Simulation summary

| crystal | case | method | remark | result |
|---|---|---|---|---|
| adsorbed CHCHCHCCHCO on Ir(111) | - | r2SCAN+rVV10//rev-vdW-DF2 | the same calculation in rev-vdW-DF2 missed its lab check | formation energy relative to CH₄(g), H₂O(g) and H₂(g) 6.03 eV |
| N dopant at the O site of amorphous Ga-Zn-O with cation ratio Ga:Zn = 1:5 | average over sites, Fermi energy at the conduction band bottom, with respect to ½N₂ and ½O₂ | DFT-HSE06 | a learned potential made the glass; not checked against measurements, and a related check on crystals missed; a single hole may be bound too weakly | defect formation energy, q = 0 4.58 eV |